First-principles data

hexagonal MoFe7 (P-6m2, #187) was studied in PET-OMat-S (machine-learned potential), where its compression modulus equals 136 GPa.
trigonal Ca2TeF2 (P-3m1, #164) (-0.5% isotropic strain within the (11-20) plane) was studied in MACE-MPA-0 (machine-learned potential), where its average volume per atom equals 21.1 Å3/atom.
Within TASK, AgAlGeS4 (I-4) is found to have an energy at which optical absorption first reaches 10 per micrometre of 3.423 eV, a R at 589 nm of 16.37 %, an index of refraction at 589 nm of 2.359, a k (589 nm) of 0.000, an index of refraction at 193 nm of 2.614 and a k (193 nm) of 1.441.
orthorhombic Ta5VPtSb (Pmm2, #25) was studied in r²SCAN, where its speed of sound (longitudinal, polycrystalline) equals 4.619 km/s, its transverse acoustic velocity vT in polycrystalline form equals 2.401 km/s and its θD from the mean sound velocity equals 308.9 K.
Co3Sb (Pm-3m) was studied in vdW-DF-cx, where its compression modulus equals 212 GPa.
Within r²SCAN, tetragonal Sr2Pt3AuGa4 (P-4m2, #115) is found to have a D(E) averaged from about 0.2 eV below to about 0.2 eV above EF of 0.462 states/eV per atom.
Within r²SCAN, orthorhombic La2NiSn (Pnma, #62) is found to have a formation energy from the elements of -0.67 eV per atom.
Within GGA-PBEsol, MnB2SiO6 (R-3) is found to have a formation energy from the elements of -2.34 eV per atom.